| formula | system | method | remark | result |
|---|---|---|---|---|
| a bilayer of HfSSe (Se-Hf-S from the bottom) on GaSe in AbbA AcB stacking | sites lettered from the bottom, anions in capitals, strained to a common lattice | rev-vdW-DF2 | not checked against measurements | dipole potential step (upper vacuum relative to lower vacuum) -56.8 mV |
| monoclinic HfO2 | H_i-Nb_Hf, charge -1, spin 1/2, about C1 symmetry, nucleus: Hf with 7 O at 2.01 to 2.27 Å, 3.9 Å from the atom with the most spin | PBEsol on HSE06 geometries | - | ∫(ρ↑ − ρ↓) dV over the atom's Voronoi cell 0.008 electrons |
| a-SiO2 (4.1 OH/nm²) | band of the bend of OH bonded to Si (the higher in wavenumber of 2 such; one mode per cell) at the reacting site after the step O-H* + SiMe3(OEt) → O-SiMe2(OEt)* + CH4, 1.5 nm² per periodic cell | rev-vdW-DF2 | not checked against measurements; one small patch, and a learned potential made the glass; the product may have lower forms | IR intensity per cell with the field normal to the surface 39 km/mol |
| initial intermediate of the aqueous cleavage of the In-O bond in InCl2(H2O)-OIn(OH)2(H2O), a cluster model for In2O3, by H2O2 with its O-O bond intact | 3 further explicit waters, etchant at 1 mol/L, a path on which the metal first binds the new group; at this point: with the bond whole and a new group other than water on the metal | ωB97M-V/SMD//B3LYP-D4 | - | In-O Wiberg bond order (bond to the leaving group) 0.37; IAO-derived charge of the indium center 1.31 e; IAO charge on the leaving O -0.90 e |
| bare θ-TaN(0001), ending in Ta | surface Ta atom (bonded to 3 N and H, and to C and Si of the adsorbate; level with the adsorbate-free surface's top heavy atom; one of 2 alike) beside reacted SiMe3Cl (split into C2H6Si (on Ta), CH3 (on Ta) and Cl (on Ta)), adsorbed at an areal density of 1.12/nm² | r2SCAN ΔSCF on r2SCAN+rVV10 geometries | its lab check passed, but had no case like this; the surface is metastable, as it has a lower form; other products may be lower | E_B(Ta 4f7/2) − E_B(substrate Ta 4f7/2) -0.79 eV; initial-state contribution to the Ta 4f7/2 core-level shift relative to the substrate peak -0.39 eV; ΔBE_final(Ta 4f7/2) vs. substrate peak -0.40 eV |
| 2-atom Ni nanocluster on the clean (10-10) face of wurtzite-type ZnO | lowest-energy geometry found, no chemical reaction with the support | rev-vdW-DF2 | the same calculation in r2SCAN+rVV10 missed its lab check; the intact adatom is only metastable | energy gain per atom on clustering of isolated adatoms (positive if clustering is favorable) 0.54 eV; energy cost of splitting off one atom as an isolated adatom 1.08 eV |
| (0001)-oriented β-Si3N4 with surface concentrations of 6.0 × 10¹⁴ NH2/cm² and 6.0 × 10¹⁴ NH/cm² | Hf atom (in Cl5H5HfN3Si2; bonded to 3 N, and to 4 N of the surface) of the adsorbed product of the step Hf-N-H* + Si2Cl6 → Hf-N-Si(SiCl3)Cl2* + HCl (earlier: HfCl4 binds at N-H and loses Cl as HCl, then NH3 replaces the grafted group's Cl with NH2, releasing HCl (three times); SiCl3 = trichlorosilyl), adsorbed at an areal density of 0.67/nm² | r2SCAN ΔSCF on r2SCAN+rVV10 geometries | not checked against measurements; the product may have lower forms; less sure for a transition metal in a compound | Hf 4f7/2 XPS peak shift in binding energy, referenced to Hf with 4 bonded Cl neighbours in HfCl4 vapour -4.82 eV; Hf 4f7/2 initial-state shift vs. Hf bound to 4 Cl in HfCl4(g) -3.53 eV; core-hole screening part of the Hf 4f7/2 CLS relative to Hf coordinated to 4 Cl in an isolated HfCl4 molecule -1.29 eV |
| cubic AlP | Pt_Al, chemical potentials referenced to the elemental phases | hybrid DFT (HSE06) | a hybrid suits this metal reservoir poorly; not checked against measurements | energy of defect formation with the Fermi level at the gap centre 2.60 eV; thermodynamically stable charge state at E_F = E_VBM + E_g/2 0.00 e; formation energy at the VBM for charge state +1 1.84 eV; formation energy at the VBM for charge state 0 2.60 eV; formation energy at the VBM for charge state -1 3.80 eV; formation energy at the VBM for charge state -2 5.93 eV |
| gaseous Sc(OH) | name: hydroxoscandium | G0W0@ωB97X-D3(BJ)//ωB97X-D3(BJ) | not checked against measurements; spin-contaminated | BE of occupied level 1 (levels counted from the highest, degeneracies grouped) 6.2 eV; BE of occupied level 2 (levels counted from the highest, degeneracies grouped) 11.9 eV; BE of occupied level 3 (levels counted from the highest, degeneracies grouped) 16.5 eV; BE of occupied level 4 (levels counted from the highest, degeneracies grouped) 29.8 eV; BE of occupied level 5 (levels counted from the highest, degeneracies grouped) 39.5 eV |
| an O vacancy with 2 La in place of Hf and Zr beside it near the interface of orthorhombic Hf0.5Zr0.5O2(100) on amorphous Al2O3 | 0.0 Å into the amorphous Al2O3 from interface 1 | hybrid DFT (HSE06) | one site in one model | total spin moment in charge state 0 0.00 Bohr magnetons |
| amorphous HfO2/amorphous InGa3Zn2O8 heterostructure | added Ti atom (bonded to 6 O at 1.79 to 2.22 Å; 2.4 Å into the amorphous InGa3Zn2O8 from the interface) at Ti on Ga's site with added H (charge +2; 2.7 Å into the amorphous InGa3Zn2O8 from the interface) in a stack | r2SCAN ΔSCF on HSE06 geometries | atoms' shifts narrowly missed their lab check; one small model of the interface; includes a wider rearrangement of the stack; a final state kept from drawing electrons into an empty level | Ti 2p3/2 core-level binding energy referenced to the a-InGa3Zn2O8 VBM (calibrated against one experimental line) 456.10 eV |
| MgCp2 adsorbed on chlorinated rutile TiO2(110), with 2.6 terminal Cl and 2.6 bridging Cl per nm² | adsorbed as the whole molecule, 0.87 per square nanometre | r2SCAN+rVV10 | - | shortest bond from adsorbate C to surface Ti 2.60 Å; largest change in d(Mg–C) from the free to the adsorbed molecule 0.055 Å; largest-magnitude change in C-C bond length on adsorption (signed) 0.019 Å |
| alpha-Ge | O_i-N_Ge, at the measured lattice, charge 0, spin 1/2, about C1 symmetry, nucleus: Ge with 4 Ge at 2.45 Å, 6.17 Å from the atom with the most spin | PBEsol on HSE06 geometries | the isotropic part lacks core polarization | a_iso(⁷³Ge) -12.3 MHz; ⁷³Ge anisotropic hf coupling A_aniso (A∥ = A_iso + 2A_aniso) -0.91 MHz |
| 6-atom Co cluster on the bare α-MoO3(010) surface | lowest-energy geometry found, no chemical reaction with the support | r2SCAN+rVV10 | this method missed its lab check; an atom lies within the surface; the flat form isn't level | binding energy per atom relative to free atoms (positive = bound) 3.79 eV; splitting energy into 4-atom + 2-atom adsorbed clusters -0.90 eV; splitting energy into 3-atom + 3-atom adsorbed clusters -0.51 eV |
| elementary step CH3OH* → CH2OH* + H* on C6H6-covered Mo(110) with 1.7 preadsorbed C6H6 per nm² | slab cell with a surface area of 1.75 nm² | harmonic transition-state theory on r2SCAN+rVV10//rev-vdW-DF2 | the same calculation in rev-vdW-DF2 missed its lab check on clean surfaces' barriers | log₁₀ of the forward rate constant k_f (s⁻¹) at 200 °C 6.5; log₁₀ of the forward rate constant k_f (s⁻¹) at 300 °C 7.5; log₁₀ of the forward rate constant k_f (s⁻¹) at 400 °C 8.2; log10 of the backward rate constant in site⁻¹ s⁻¹ at 300 °C and unit coverages 0.9 |
| magnesium-doped GaP (F-43m) with a dopant concentration of 7.7×10²⁰ atoms/cm³ (3.12% of the gallium replaced) | periodically doped with neutral impurities, r2SCAN cell parameters from before doping, excluding SOC | HSE06 on r2SCAN geometries | this method missed its lab check | Drude effective mass for an equal density of holes in the rigid bands of the undoped host 0.451 mₑ; unscreened plasmon energy of the undoped host at matched hole density in the rigid-band approximation (RBA) 1.54 eV |